Calculated properties

With harmonic transition-state theory on r2SCAN+rVV10//rev-vdW-DF2, we obtain for the reaction Ir(C2H4)2(Cp)* → Ir(C2H4)2* + (Cp)* on Ir(111) precovered with 1.9 (Cp) per nm² (1.61 nm² cell) (remark: the same calculation in rev-vdW-DF2 missed its lab check on clean surfaces' barriers; the layer has a lower arrangement that the search missed; the path may rise further; only an estimate, as no saddle converged; may be too fast, as any rise to the separated fragments isn't counted) a 200 °C forward rate constant, log10(k/s⁻¹) of 1.8, a 300 °C forward rate constant, log10(k/s⁻¹) of 3.6 and a 400 °C forward rate constant, log10(k/s⁻¹) of 4.9.

With r2SCAN-D4//ωB97X-D3(BJ), we obtain for the gas-phase dissociative electron attachment e⁻ + BMe2(tBu) → BMe2 + tBu⁻ (remark: not checked against measurements) a thermodynamic energy threshold E_thr at 0 K of 3.76 eV.

With PBEsol on HSE06 geometries, we obtain for Mo on Ga's site in beta-Ga2O3 (space group C2/m) (charge +2, spin 1/2, on the Ga site with 6 O at a mean 2.00 Å, about Cs symmetry, nucleus: O with 3 Ga at 1.91 to 2.11 Å and 1 Mo at 2.09 Å, 2.09 Å from the atom with the most spin, mean of 2 alike) a Fermi contact hyperfine coupling a_iso of ¹⁷O of -0.05 MHz, a ¹⁷O anisotropic HFCC A_aniso (A∥ = A_iso + 2A_aniso) of -3.41 MHz, a quadrupolar coupling constant χ of oxygen-17 of -2.13 MHz and a net unpaired spin inside the atomic Voronoi polyhedron of 0.032 electrons.

Calculations on a regular O atom near the interface of amorphous SiO2 on rutile SnO2(101) (3.7 Å into the amorphous SiO2 from interface 1, total charge +1, reaction: O-H → H on another O, sought towards the channel's middle) with HSE06 (remark: one path at one site in one model; a higher saddle may be missing; not checked against measurements) yield a backward barrier of 1.18 eV.

Calculations on MgZnO2:Ge (space group Pmc2₁) with Ge substituting 6.25% of Zn, [Ge_Zn] = 1.3×10²¹ cm⁻³ (ordered alloy, periodic array of neutral dopants, at the undoped r2SCAN lattice, site symmetry m, no spin-orbit coupling) with LAK on r2SCAN geometries (remark: not checked against measurements; another form is close in energy, and other methods may prefer it) yield a computed mean energy of the second-lowest impurity band in the gap relative to the VBM of 1.59 eV, a computed bottom of the second impurity band from the bottom of the gap, referenced to the valence band maximum of 1.43 eV, a computed upper edge of the second-lowest in-gap impurity band relative to the VBM of 1.63 eV, a filling of the second-lowest dopant-induced band in the gap of 100 %, a second-lowest in-gap impurity-band weight on Ge of 26 % and a Ge-neighbor weight of the next-to-lowest impurity band in the gap of 50 %.

Calculations on antipolar orthorhombic (Pbca) HfO2 with Mg on 6.25% of the cation sites and Ta on 12.5% of the cation sites (stress-free, one quasi-random Hf26Ta4Mg2O64 cell) with HSE06 on r2SCAN+rVV10 geometries (remark: not checked against measurements) yield a computed energy gap (counting any defect levels) of 4.8 eV.

Calculations on a Ru atom occupying a Ta lattice site in TaB2 (tantalum diboride) (space group P6/mmm, hexagonal) with optB86b-vdW on r2SCAN geometries (remark: not checked against measurements) yield a Ru impurity formation energy, referenced to bulk Ru and bulk Ta of 1.90 eV.

Calculations on V_As with 2 F added near the interface of Al2O3 on Ga-terminated GaAs(001) (1.7 Å into the GaAs from interface 1, the upper cation-terminated (001) face of GaAs against Al2O3) with HSE06 (remark: one site in one model; the defect moves or rebonds away from this site; not checked against measurements) yield a binding energy (positive if bound) relative to 2 separate atoms of interstitial F 8.4 Å into the GaAs (Fermi level at the CBM of GaAs) of 2.67 eV.

Calculations on a surface O atom (bonded to Si, and to Ni of the adsorbate; level with the adsorbate-free surface's top heavy atom) beside the adsorbed product of the step O-Ni(C5H5)* + HCOOH → O-Ni(O2CH)* + CpH (earlier: NiCp2 binds at O-H and loses Cp as CpH) on α-cristobalite SiO2 (101) with silanol number αOH = 4.9 nm⁻² (single silanols) (coverage 0.61 per nm²) with r2SCAN ΔSCF on r2SCAN+rVV10 geometries (remark: its lab check passed, but had no case like this; the product may have lower forms) yield an O 1s core-level binding energy (CLBE, from the surface's pre-adsorption vacuum level, aligned to one measured peak) of 536.36 eV, a ΔEB(O 1s) relative to the substrate line of -1.62 eV, an initial-state term of ΔEB(O 1s) relative to the substrate line of -0.99 eV and a final-state contribution to the O 1s core-level shift relative to the substrate peak of -0.63 eV.

Calculations on a Ga atom (bonded to 4 O; 3.41 Å from the defect) at an O vacancy holding one H (charge -1; as H on metal; the missing O was bonded to 3 Ga; nearest metals Ga at 1.6 Å, Ga at 2.1 Å, Ga at 2.2 Å, Zn at 3.2 Å and Ga at 3.6 Å) in amorphous gallium zinc oxide with an atomic Ga:Zn ratio of 5:1 with r2SCAN (remark: such values missed their lab check; a learned potential made the glass; metals trap two of the electrons) yield a C_Q(⁷¹Ga) of -21.8 MHz and an electric-field-gradient (EFG) asymmetry η of 0.52.

With HSE06, we obtain for Sb on Pb's site in tetragonal PbTiO3 (space group P4mm) (with the pure elements as reservoirs) (remark: not checked against measurements) a ΔHf (EF = E_VBM + Eg/2) of 0.02 eV.

Calculations on a pair made of a Hf atom occupying a Si lattice site and a Hf atom occupying a Si lattice site in beta-silicon nitride (charge -1, spin 1/2, about C1 symmetry, nucleus: Si with 4 N at 1.68 to 1.75 Å, 3.0 Å from the atom with the most spin) with r2SCAN on HSE06 geometries yield a net unpaired spin inside the atomic Voronoi polyhedron of 0.071 electrons.

Calculations on a C atom (in a molecule with no bond to the surface; bonded to H, O and C) of intact adsorbed benzaldehyde on hydroxylated (0001) surface of α-Al2O3 with a bridging OH density of 15.3 nm⁻² (coverage 0.73 per nm²) with r2SCAN ΔSCF on r2SCAN+rVV10 geometries (remark: not checked against measurements) yield an initial-state part of the C 1s shift (relative to C bonded to H, O and C in gaseous benzaldehyde) of 0.06 eV.

Calculations on a F atom occupying a Se lattice site in cristobalite-like germanium diselenide (space group I-42d, tetragonal) with HSE06 (remark: a charge may not be stable; this method missed its lab check) yield a lowest stable charge state of -3 e.

Calculations on the mean spectrum of 8 random O atoms in amorphous In-Ga-Zn oxide (In:Ga:Zn = 1:4:1) (defect-free, quenched sample 7, 1 eV broadening, energy scale calibrated to ZnO's measured peak) with r2SCAN with a full core hole (remark: not checked against measurements; a learned potential made the glass) yield an O K-edge XAS cross section at the maximum of the sole peak of 0.96 Mb.

With r2SCAN ΔSCF on r2SCAN+rVV10 geometries, we obtain for a surface W atom (bonded to 2 O and 10 W, and to N of the adsorbate; 1.0 Å below the adsorbate-free surface's top heavy atom) beside the adsorbed product of the step Ti(NMe2)4 → Ti(NMe2)3* + NMe2* on W(110), with half a layer of O in threefold hollows (2×1) (coverage 0.88 per nm²) (remark: its lab check passed, but had no case like this; the product may have lower forms) a W 4f7/2 binding energy (referenced to the Fermi level, calibrated to one measured line) of 31.90 eV, a ΔEB(W 4f7/2) relative to the substrate line of 0.50 eV, an initial-state term of ΔEB(W 4f7/2) relative to the substrate line of 0.53 eV and a final-state contribution to the W 4f7/2 core-level shift relative to the substrate peak of -0.03 eV.